Mn substituting for Ni at the (011) twin boundary in MnP-type NiSi, 3.01 solute atoms per nm²
functional: LDA
remark: the functionals differ on the solute's moment
m_Mn, magnetic moment of the Mn solute: 0.00 Bohr magnetons